Simulation summary

We ran DFT-r2SCAN on FeNi3Be4 [P4/mmm] and found that its density is 6.27 g/cm³, its cohesive energy is 4.60 eV/atom and its states at Fermi level is 0.307 per eV per atom.

We ran PBE+U on lithium nickel vanadate [Imma] (element: Li) and found that its mean binding energy of the Li is 4.87 eV per atom, its mean voltage for removing all the Li is 4.87 V and its swelling with the Li, against the emptied crystal is 12.0 %.

When Hg₇Te₃ [Cmc2₁] (no spin) is calculated with DFT-r2SCAN, the volume is 33.2 Å³ per atom.

We ran DFT-r2SCAN on Hf₂SnO₆ [Pca2₁] and found that its calculated least direct gap is 3.68 eV.

We ran DFT-r2SCAN on CaCo2MnO6 [P63/m] and found that its largest atomic moment is 2.54 μB, its magnetisation is 0.31 T and its lead of parallel spins over the best other order is 0.0 meV per magnetic atom.

When RaLuCuSe₃ [Cmcm] is calculated with DFT-r2SCAN, the magnetic moment is 0.00 μB per atom.

We ran DFT-r2SCAN on Ti₅SiAs₂ [Cmcm] and found that its density is 5.54 g/cm³, its energy above competing phases is 18 meV/atom, its cohesive energy is 5.15 eV/atom and its states at Fermi level is 0.86 per eV per atom.

We ran r2SCAN+rVV10 on TaNBr [Pmmn] and found that its formation energy is -1.18 eV per atom.

We ran DFT-r2SCAN on AgCuSe [P212121] and found that its formation energy is -0.10 eV per atom.

We ran DFT-PBE on LaPdSn [Pnma] and found that its magnetic moment is 0.00 μB per atom.

When CsAg₂GaF₆ [R3] is calculated with r2SCAN+rVV10, the shear modulus is 13 GPa and the Young's modulus is 36 GPa.

We ran r2SCAN+rVV10 on Mg₃SbAs [C2/m] and found that its formation energy is -0.58 eV per atom.

We ran DFT-r2SCAN on Tm₆InAl [Fm3̄m] (remark: 4f moments left out; the magnetic order is undecided) and found that its magnetic moment is 0.15 μB per atom.

We ran r2SCAN+rVV10 on Tl5Tm2Bi3Te10 [Cmcm] and found that its density is 7.88 g/cm³ and its energy above competing phases is 13 meV/atom.

We ran DFT-r2SCAN on Ta2CuSnAs4 [I-42m] (no spin) and found that its volume is 24.7 Å³ per atom.

We ran r2SCAN+U fit to orders, Monte Carlo on Rb2LiFeF6 [P4/mmm] (transition: Néel) and found that its Néel temperature by the fit to orders is 151 K.